When ZrNbW2N4 (space group Pmm2) is calculated with SCAN (remark: doubtful: it includes the strain energy of another functional's geometry), the energy of formation is -0.84 eV/atom.
When La2HfN (space group Immm) is calculated with r²SCAN+D3(BJ), the volume is 25.4 Å³/atom.
We ran HSE12 on La2ZnSi (space group Amm2) (on the lattice of La2AlSi) and found that its density of states within about 0.2 eV of the Fermi level is 0.591 states/eV per atom and its mean Fermi velocity is 2.639 10⁵ m/s.
We ran LDA (VWN) on RbK2OCl (space group P4/mbm) and found that its calculated smallest direct gap is 0.778 eV.